{"formula": "WPt2Se6", "case": "sheet, on the lattice of WPt2S6", "xc": "DFT-PBEsol", "workfunction [eV]": 4.5}
{"formula": "tetragonal ZnS₃", "sg": "P-4m2", "xc": "DFT-PBE", "volume [Å³/atom]": 18}